Computed values

| Crystal | Space group | Method | Magnetisation μ_0M [T] |
|---|---|---|---|
| Ba7Cr(BO3)6 | P-1 | r2SCAN+U | 0.050 |